Calculated properties

crystal, space group, method, result
Sc2AgIn, Fm-3m, r²SCAN, "electrons per atom (filled shells, Sc 3d) 1.8; band centre from the Fermi level (filled shells, Sc 3d) -1.73 eV; electrons per atom (filled shells, Ag 4d) 9.7; band centre from the Fermi level (filled shells, Ag 4d) -5.21 eV; electrons per atom (filled shells, In 5s) 1.3; band centre from the Fermi level (filled shells, In 5s) -6.06 eV"
Mg3IrPt2, P4/mmm, r²SCAN, elastic constant (C11) 155 GPa; elastic constant (C12) 150 GPa; elastic constant (C13) 119 GPa; elastic constant (C33) 206 GPa; elastic constant (C44) 92.8 GPa; elastic constant (C66) 95.9 GPa